First-principles data

compound & symmetry & method & electric field gradient V$_{zz}$ at Sr [×10²¹ V/m²] & strontium electric field gradient (EFG) asymmetry parameter & modulus of the strontium nuclear quadrupole coupling e²Qq/h [MHz] & highest-frequency Sr NQR line [MHz] & electric field gradient V$_{zz}$ at Rh [×10²¹ V/m²] & rhodium electric field gradient (EFG) asymmetry parameter \\
\hline
Sr$_6$Rh$_2$Au & P$\bar{3}$1m & r2SCAN & 4.50 & 0.76 & 33.2 & 5.26 & -0.39 & 0.00 \\